Computed values

1. ordered CuIn₀.₅Al₀.₅O₂ (space group P2/m): LDA volume per atom 11.4 Å3/atom
2. ordered Sn₀.₅Ge₀.₅Se (space group P4mm): rev-vdW-DF2 (remark: doubtful: the gap is so narrow that the bands may be crossed or inverted) calculated energy gap 0.07 eV
3. Ge2N2O (space group Cmc21), -0.5% uniaxial strain along [001]: r2SCAN average electron effective mass 0.32 m_e
4. ordered Sc₀.₅Al₀.₅BN₂ (space group Pm): PET-OMat-S (machine-learned potential) shear modulus (VRH average) 58.04 GPa, E_VRH 156.2 GPa, Poisson's ratio (Voigt–Reuss–Hill average) 0.346, longitudinal wave velocity of the polycrystalline aggregate 8.806 km s⁻¹, transverse elastic wave velocity in the polycrystal 4.273 km s⁻¹, Debye temperature from elastic constants 668.7 K
5. Hg₂WO₄ (space group C2/c): rev-vdW-DF2 ΔHf -1.46 eV/atom; vs observed: Hg2WO4 (phase not stated): formation enthalpy -958 kJ/mol, or -1.42 eV/atom (298 K)
6. PtNiSi₂ (space group Pmn2₁), under uniaxial strain of +0.75% in the [010] direction: PET-OMAD-S (machine-learned potential) volume per atom 13.5 Å3/atom
7. Co₂NiSi₆ (space group I4/mmm), +1% biaxial strain parallel to (001): PBEsol lattice strain perpendicular to the (001) planes -1.143 %
8. Nb2Ti2Se5Te3 (space group Pm): PBE+D3(BJ) volume per atom 22.8 Å3/atom